crystal; space group; case; method; remark; result
reaction 3 Mo(C6H6)2(g) + 6 SiH2Cl2(g) → Mo3Si(s) + 6 C6H6(g) + SiCl4(g) + 4 SiCl2(g) + 6 H2(g); -; -; rev-vdW-DF2; this method missed its lab check, putting depositions too far uphill; "electronic reaction energy -0.34 eV; reaction free energy with each gas at 1 bar (200 °C) -5.97 eV; reaction free energy with each gas at 1 bar (300 °C) -7.06 eV; reaction free energy with each gas at 1 bar (400 °C) -8.15 eV"
Σ11 (113)[1-10] symmetric tilt grain boundary of CaF2-structured CoSi2 with substitutional S on Si sites; -; 2.13 solute atoms per nm²; LAK + Landauer transport; "the same calculation in r2SCAN missed its lab check on pure metals' clean boundaries; may not be converged"; "specific resistance added to the clean boundary's 0.92 fΩ m²; specific resistance 2.98 fΩ m²; mean electron reflection probability 70.3 %; Landauer conductance per area 0.2362 ×10¹⁵ S/m²"
amorphous In-Ga-Zn oxide (In:Ga:Zn = 1:3:2); -; Zn atom (bonded to 5 O at 1.95 to 2.16 Å), defect-free, quenched sample 1; r2SCAN; "such values missed their lab check; a learned potential made the glass"; "quadrupole coupling C_Q of ⁶⁷Zn -13.9 MHz; field-gradient asymmetry η 0.50"
Ru; P63/mmc; close-packed steps, alternately of type A and type B, between (0001) terraces, unreconstructed, one layer high, from the vicinal (01-14) surface with terraces 4.7 Å wide, mean of two alternating steps; RPBE on rescaled PBEsol geometries; such dipoles came out smaller than the few measured ones; step dipole moment per period (positive if it lowers the work function) 0.176 D
Si0.5Ge0.5(100) surface with OH on the Si atom and H on the Ge atom of every dimer, on alternating sides of the dimer row; -; etch step (*Ge)2(*GeH)Si(OH) + HBr(g) → (*Ge)2(*GeH)SiBr + H2O(g) (HBr replacing OH), at the Si that starts bonded to O at 1.66, Ge at 2.39, Ge at 2.39 and Ge at 2.46 Å, whose 1.66 Å bond breaks, 1.22 nm² cell; HSE06-D3(BJ)//r2SCAN+rVV10; "r2SCAN+rVV10 missed its lab check on barriers; one random arrangement of the alloy"; "activation barrier (from the adsorbed state) 0.61 eV; transition-state energy (relative to the separated reactants) 0.14 eV; reverse barrier (from the adsorbed products) 0.96 eV"
gas-phase ion-pair formation e⁻ + Rh(hfac)(C2H4)2 → Rh(C2H4)2⁺ + hfac⁻ + e⁻; -; hfac: hexafluoroacetylacetonato; ωB97M-V//ωB97X-D3(BJ); "not checked against measurements; a ground state's spin is unsure"; thermochemical threshold energy at 0 K 6.95 eV
Hf adatom on free-standing 1H-MoS2 monolayer with a MoS_6 vacancy, one Mo removed with all six nearest S; -; -; HSE06+rVV10 on r2SCAN+rVV10 geometries; "the same calculation in r2SCAN+rVV10 missed its lab check; may not be converged; the empty opening is metastable"; "energy relative to the free atom (at the transition state for passing through) -8.91 eV; energy relative to an adatom on the pristine sheet (at the transition state for passing through) -6.28 eV"
Cu; Fm-3m; cleavage along the (111) plane; r2SCAN; "this method missed its lab check; leaves out plastic flow and lattice trapping"; "Griffith mode-I fracture toughness (lowest over the crack front's directions) 0.75 MPa m^0.5; Griffith mode-I fracture toughness (highest over the crack front's directions) 0.77 MPa m^0.5"
otherwise H-covered Si(001)-2×1 with rebonded SB steps; -; "reaction C2H4(g) → C2H4* (addition to dangling bonds; one C atom bonds to each site) at two neighbouring rebonded atoms at a step's foot (bare Si and bare Si), 4.73 nm² cell"; r2SCAN+rVV10; -; zero-point correction to the reaction energy (from the separated reactants to the product) 0.11 eV
NH* + O* → OH* + N* on Al3Ti (110), Al-terminated surface; -; -; harmonic transition-state theory on RPBE//rev-vdW-DF2; -; "log10 of the forward rate constant in s⁻¹ (200 °C, per site at unit coverages) 2.8; log10 of the forward rate constant in s⁻¹ (300 °C, per site at unit coverages) 4.5; log10 of the forward rate constant in s⁻¹ (400 °C, per site at unit coverages) 5.7; log10 of the backward rate constant in s⁻¹ (300 °C, per site at unit coverages) 12.9"
P42/mnm phase of SnO2 in which hafnium substitutes for 2.08% of the tin atoms (5.7×10²⁰ dopants per cm³); -; periodic array of neutral dopants, at the undoped r2SCAN lattice, no spin-orbit coupling; TASK on r2SCAN geometries; not checked against measurements; number of free carriers per dopant in the host's bands 0.00
HF-mediated Si–O bond scission in the SiO2 model cluster Si(OSiH3)F2-OSiH3 in water; -; 4 further explicit waters, etchant at 1 mol/L, associative path; ωB97M-V/SMD//B3LYP-D4; this method missed its lab check; "electronic energy of the reactant complex relative to the separated reactants -32.6 kJ/mol; electronic energy of the first transition state relative to the separated reactants (Si-F forms) -39.6 kJ/mol; electronic energy of the first intermediate relative to the separated reactants (adduct) -65.1 kJ/mol; electronic energy of the second transition state relative to the separated reactants (Si-O forms) -29.3 kJ/mol; electronic energy of the second intermediate relative to the separated reactants (adduct) -49.3 kJ/mol; electronic energy of the third transition state relative to the separated reactants (H transfer) -45.6 kJ/mol"
H3PO4-mediated Si–O bond cleavage of SiH3-OH in water; -; 3 further explicit waters, etchant at 1 mol/L, associative path; PBE0-D3(BJ)/SMD//B3LYP-D4; "this method missed its lab check; the change with temperature is unreliable"; "log10 of the Eyring rate per bond in s⁻¹ (80 °C, 1 mol/L of etchant) 3.3; log10 of the Eyring rate per bond in s⁻¹ (160 °C, 1 mol/L of etchant) 3.4"
bare monoclinic HfO2(-111); -; etch step CCl4(g) → CCl3 (near the surface, with no covalent bond to it) + Cl (on 1 Hf), where the CCl3 is held as a cation (CCl4 breaking its C-Cl bond), 1.31 nm² cell; HSE06-D3(BJ)//r2SCAN+rVV10; not checked against measurements; "adsorption energy before reaction (negative if bound) -0.87 eV; reaction energy (from the separated reactants to the product) 0.25 eV"
single Rh atom on freestanding 1T-TiS2 monolayer with one S vacancy in the top S layer; -; -; r2SCAN+rVV10; this method missed its lab check; "binding energy (at its deepest site, against the free atom, positive if bound) 4.89 eV; energy relative to the free atom (at the transition state for passing through) -3.50 eV; energy relative to bulk Rh (at its deepest site) 0.90 eV; energy relative to bulk Rh (at the transition state for passing through) 2.28 eV; energy relative to an adatom on the pristine sheet (at its deepest site) -0.29 eV; energy relative to an adatom on the pristine sheet (at the transition state for passing through) 1.10 eV"
(101) face of α-cristobalite (SiO2) bearing 4.9 silicon–hydrogen bonds per square nanometer; -; reaction Ru(tmm)(CO)3 → Ru(tmm)(CO)2* + CO (Ru(tmm)(CO)3 = tricarbonyl(trimethylenemethane)ruthenium), 1.63 nm² cell; HSE06-D3(BJ)//r2SCAN+rVV10; not checked against measurements; reaction energy (from the separated reactants to the separated products) 1.18 eV
the fcc Ir(111) / C40 TaSi2(0001) junction; -; listed from the bottom up, matched at 3:1 surface cells, strained by up to 0.7%, close-packed rows parallel; r2SCAN; an idealized interface; "interlayer spacing (between the lower Ir and the upper TaSi2) 2.11 Å; shortest Ir-Si distance (between the lower Ir and the upper TaSi2) 2.36 Å; shortest Ir-Ta distance (between the lower Ir and the upper TaSi2) 2.67 Å"
B19 MoPt; -; r2SCAN structure, axes b < a < c; LAK; -; ballistic conductance per area (across the (111) plane) 0.797 ×10¹⁵ S/m²
adsorbate-free Ir (111) facet; -; C atom (bonded to 3 F and C) of intact adsorbed CF3COOH, coverage 0.98 per nm²; RPBE ΔSCF on r2SCAN+rVV10 geometries; not checked against measurements; core-level C 1s binding-energy shift (relative to C bonded to 3 F and C in gaseous CF3COOH, after adding the adsorbate-free surface's work function) -2.61 eV
(Ca, Ta)-codoped w-GaN with Ca on 33.3% and Ta on 16.7% of cation sites; -; stress-free, one quasi-random Ga24Ca16Ta8N48 cell, lowest unconstrained path found for polarization reversal in 48 formula units; r2SCAN+rVV10; -; "volume per cation site (at the transition state) 27.74 Å³; c/a ratio (at the transition state) 1.510; calculated band gap (at the transition state) 1.48 eV"
amorphous In-Zn oxide (In:Zn = 1:3); -; "In atom (bonded to 5 O; 1.98 Å from the defect) at an O vacancy (charge +2; the missing O was bonded to 1 In and 3 Zn; nearest metals Zn at 1.7 Å, In at 2.0 Å, Zn at 2.6 Å, Zn at 3.1 Å and Zn at 3.2 Å)"; LAK on r2SCAN geometries; "such values missed their lab check, which had only other elements; a learned potential made the glass; the sign means little, as η is near 1"; quadrupole coupling C_Q of ¹¹⁵In 58 MHz
wurtzite-structure GaN with 20.8% of its cation sites occupied by Sc; -; stress-free, one quasi-random Ga38Sc10N48 cell; r2SCAN+rVV10; this method missed its lab check; "optical permittivity perpendicular to c 5.64; optical permittivity along c 5.78"
an adlayer of cod on Pt(111); -; 1.29 nm² cell, cod: 1,5-cyclooctadiene; optB88-vdW//rev-vdW-DF2; "not checked against measurements; a forced packing, past saturation"; "mean adsorption energy per adsorbate (negative if bound) (3.9 per nm²) -1.28 eV; mean adsorption energy per adsorbate (negative if bound) (4.7 per nm²) 0.31 eV"
gaseous CF2=CH; -; name: 2,2-difluorovinyl radical; PBE0-D3(BJ)//ωB97X-D3(BJ); this method's mean absolute error is over its lab check's limit; adiabatic electron affinity 1.74 eV
CH2CH* → CH2* + CH* on the Ni/Si-terminated NiSi(010) surface (b < a < c); -; -; r2SCAN+rVV10//rev-vdW-DF2; "the same calculation in rev-vdW-DF2 missed its lab check; the surface itself rearranges; the barrier may be too low, as DFT didn't follow the whole path"; activation barrier from the adsorbed reactant 1.41 eV
the reaction SiN(CH3)2* + H* → HN(CH3)2* + Si* on Si-terminated C54-TiSi2(111); -; -; r2SCAN+rVV10//rev-vdW-DF2; "not checked against measurements; the surface itself rearranges"; reaction energy (each species adsorbed separately) 0.01 eV
amorphous phase of Hf2Si2O5N2; -; reaction Hf-O + H2O → Hf-OH + H-O of one molecule with one Hf-O bond, at one 2.11 Å bond picked as typical, with the attacked Hf bonded to 4 O and 2 N, and the leaving O to 1 Si and 2 Hf at angles of 97° and 100° to the bond; r2SCAN on r2SCAN+rVV10 geometries; "the same calculation in r2SCAN+rVV10 missed its lab check on reaction energies; a learned potential made the glass; other bonds change too; the search is unsure in glasses with a metal; the attacked bond doesn't fully break"; reaction energy (from the free gas and the empty glass, negative if favourable) 0.20 eV
reaction RuCp2(g) + 2.024 Al(CH3)3(g) → RuAl(s) + 1.024 Al(CH3)2Cp(g) + 4/3 CpH(g) + 47/21 CH4(g); -; -; optB88-vdW//rev-vdW-DF2; this method missed its lab check, putting depositions too far uphill; "electronic reaction energy -1.99 eV; reaction free energy with each gas at 1 bar (200 °C) -2.66 eV; reaction free energy with each gas at 1 bar (300 °C) -2.80 eV; reaction free energy with each gas at 1 bar (400 °C) -2.94 eV"
gas-phase dissociative ionization e⁻ + GeH(OMe) → GeH + OCH3⁺ (rearranged) + 2 e⁻; -; -; CCSD(T)//ωB97X-D3(BJ); not checked against measurements; thermochemical threshold energy at 0 K 10.98 eV
the fcc Ir(111) / Os2Al3-type Ru2Al3(110) junction; -; listed from the bottom up, matched at 15:3 surface cells, strained by up to 2.1%, each crystal's close-packed rows turned from the last one's by 25°; PBEsol; "the same calculation in r2SCAN missed its lab check; an idealized interface"; work of adhesion (between the lower Ir and the upper Ru2Al3) 4.33 J/m²
Hf-O bond-breaking reaction in aqueous etching of Hf silicate by the F⁻ ion (cluster model HfF3-OSi(OH)3); -; 3 further explicit waters, etchant at 1 mol/L, a path on which the metal first binds the new group; r2SCAN-D4/SMD//B3LYP-D4; "this method missed its lab check; rough, as its top isn't a saddle; the metal has fewer neighbors than in many solids, so may react far more easily than its film; the metal may hold too few waters; ωB97M-V's barriers on metals are below measured ones; forms with a further bridge, which can be much lower, were left out"; "Gibbs energy barrier at 25 °C (largest rise from the reactants or any minimum reached first) 53.5 kJ/mol; log10 of the Eyring rate per bond in s⁻¹ (25 °C, 1 mol/L of etchant) 3.4"
amorphous In-Ga oxide (In:Ga = 2:1); -; O atom (bonded to 3 Ga at 1.86 to 1.95 Å), defect-free, quenched sample 1; HSE06 on r2SCAN geometries; "such values missed their lab check; a learned potential made the glass"; quadrupole coupling C_Q of ¹⁷O 5.49 MHz